Calculated properties

B2NP in P-3m1 was studied in rVV10, where its near-Fermi-level density of states (DOS, window half-width ≈ 0.2 eV) equals 0.296 states/eV per atom and its mean Fermi speed equals 9.515 10⁵ m/s.

Within PBEsol, Fe3Ni2 in C2/m is found to have a near-Fermi-level density of states (DOS, window half-width ≈ 0.2 eV) of 1.093 states/eV per atom, a spin polarisation in the vicinity of the Fermi level of -46.16 % and a maximum spin magnetic moment on a single atom of 2.507 μ_B. Experiment gives Fe0.6Ni0.4 (alloy, Fm-3m) an ordered moment of 2.44 μB (polycrystal, for Fe, 298 K, disordered, neutron scattering).

EuPd2As2 in P4/mmm was studied in PBE (remark: doubtful), where its near-Fermi-level density of states (DOS, window half-width ≈ 0.2 eV) equals 0.873 states/eV per atom and its spin polarisation in the vicinity of the Fermi level equals 53.89 %.

Within PBE, Ta2Nb2AsBi3 in C2 ((001) in-plane biaxial strain of +2%, no out-of-plane cell relaxation) is found to have a near-Fermi-level density of states (DOS, window half-width ≈ 0.2 eV) of 0.291 states/eV per atom.